Calculated properties

Formula, Space group, Method, Remark, E_f [eV per atom]
tetragonal ZnRu2V, "P4/mmm, no. 123", DFT-HSE06, doubtful: it includes the strain energy of another functional's geometry, -0.40
triclinic CdCuAgGeSe3S, "P1, no. 1", DFT-r2SCAN, -, -0.42
trigonal Ru2SrO6, "P-31m, no. 162", revTPSS, -, -1.39
tetragonal Ga2CaTe4, "P-42m, no. 111", LAK, doubtful: it includes the strain energy of another functional's geometry, -0.68
monoclinic ordered MoS1.2Se0.8, "Cm, no. 8", rVV10, -, -0.82
orthorhombic Sn4RuIr3La2Ca2, "Fmm2, no. 42", PET-MAD-S 1.6 (machine-learned potential), -, -0.64
trigonal ordered Cd0.125Hg0.125Zn0.75Te, "P3m1, no. 156", DFT-PBEsol, -, -0.35
tetragonal CdAlLa2, "P4/mmm, no. 123", r2SCAN+D4, -, -0.39
chalcopyrite copper thiogallate, -, DFT-PBEsol, -, -0.62
trigonal ordered Sn0.0625Ge0.75Si0.1875, "P3m1, no. 156", SCAN, -, 0.05
RbCa2TaO5, Immm, DFT (LDA), doubtful: it includes the strain energy of another functional's geometry, -3.17
tetragonal In6PAs3Sb2, "P-4m2, no. 115", DFT-r2SCAN, -, -0.31
tetragonal ZnAgBa4, "P4/mmm, no. 123", DFT-HSE06, -, -0.14
tetragonal Cd2CaGeSi, "I4mm, no. 107", BLYP, -, -0.14
tetragonal ZnCu6Pd, "P4/mmm, no. 123", MACE-MPA-0 (machine-learned potential), -, -0.08
trigonal TiTa2Si2C5, "P3m1, no. 156", r2SCAN+rVV10+SOC, doubtful: it includes the strain energy of another functional's geometry, -0.15